DFT results

compound & space group & method & remark & energy relative to the composition-weighted average of SnGeS2Se2 and SnSiS2Se2 in their C2/m forms [meV/atom] \\
\hline
ordered Sn0.5Si0.25Ge0.25SSe & P-1 & LDA & doubtful: it includes the strain energy of another functional's geometry & -2.290 \\